Computed values

r²SCAN shifted to the HSE06 gap predicts that CuCrHfS4 [Imma] has a calculated onset energy in excess of the band gap E_g of 0.06 eV, a photon energy hν at the 10 per micron onset of direct absorption of 2.13 eV, an α at 589 nm (direct transitions only) of 9.6 per μm and a maximum theoretical PV efficiency for a 0.5-micrometer-thick absorber (direct absorption only) of 30.5 %.
r²SCAN shifted to the HSE06 gap with spin–orbit coupling gives orthorhombic Ga2PbBr4 [Cmmm] a calculated onset energy in excess of the band gap E_g of 0.58 eV, a photon energy hν at the 10 per micron onset of direct absorption of 3.15 eV, an α at 589 nm (direct transitions only) of 1.4 per μm and a maximum theoretical PV efficiency for a 0.5-micrometer-thick absorber (direct absorption only) of 16.4 %.
r²SCAN shifted to the HSE06 gap predicts that orthorhombic V2Ni3Se8 [Pbam] has a calculated onset energy in excess of the band gap E_g of 0.19 eV, a photon energy hν at the 10 per micron onset of direct absorption of 0.98 eV, an α at 589 nm (direct transitions only) of 38 per μm and a maximum theoretical PV efficiency for a 0.5-micrometer-thick absorber (direct absorption only) of 17.6 %.
r²SCAN+rVV10 shifted to the HSE06 gap predicts that ZrOTe [P4/nmm] has a calculated onset energy in excess of the band gap E_g of 0.41 eV, a photon energy hν at the 10 per micron onset of direct absorption of 1.97 eV, an α at 589 nm (direct transitions only) of 16 per μm and a maximum theoretical PV efficiency for a 0.5-micrometer-thick absorber (direct absorption only) of 21.6 %.
r²SCAN shifted to the HSE06 gap predicts that RbIrIO6 [P312] has a calculated onset energy in excess of the band gap E_g of 0.01 eV, a photon energy hν at the 10 per micron onset of direct absorption of 1.89 eV, an α at 589 nm (direct transitions only) of 15 per μm and a maximum theoretical PV efficiency for a 0.5-micrometer-thick absorber (direct absorption only) of 26.8 %.
r²SCAN+U shifted to the HSE06 gap predicts that rhombohedral Cr3Mn2LiO8 [R3m] has a calculated onset energy in excess of the band gap E_g of 0.33 eV, a photon energy hν at the 10 per micron onset of direct absorption of 3.33 eV, an α at 589 nm (direct transitions only) of 0.00 per μm and a maximum theoretical PV efficiency for a 0.5-micrometer-thick absorber (direct absorption only) of 9.5 %.
r²SCAN shifted to the HSE06 gap gives Ag2HgOCl2 [Cmc21] a calculated onset energy in excess of the band gap E_g of 0.49 eV, a photon energy hν at the 10 per micron onset of direct absorption of 3.68 eV, an α at 589 nm (direct transitions only) of 0.00 per μm and a maximum theoretical PV efficiency for a 0.5-micrometer-thick absorber (direct absorption only) of 9.7 %.
r²SCAN shifted to the HSE06 gap gives triclinic Ti6Bi7SrO24 [P1] a calculated onset energy in excess of the band gap E_g of 0.48 eV, a photon energy hν at the 10 per micron onset of direct absorption of 4.28 eV, an α at 589 nm (direct transitions only) of 4.3 per μm and a maximum theoretical PV efficiency for a 0.5-micrometer-thick absorber (direct absorption only) of 16.6 %.